[VO2(H3PO4)(H2O)3]⁺(aq), octahedral, singlet, ligand bound by 1 phosphoryl O, protonated at phosphoryl O ×3; ligand, in any protonation state: phosphate by B3LYP-D4/C-PCM with 12 explicit outer waters (remark: a species often fell apart among outer waters) → average V–O(phosphoryl) bond length 1.939 angstrom, d_avg(V=O) 1.612 angstrom, mean V–O(H2O) bond length 2.304 angstrom, total number of HBs donated to the outer solvating waters 7, number of hydrogen bonds donated to the solute by outer-shell water molecules 5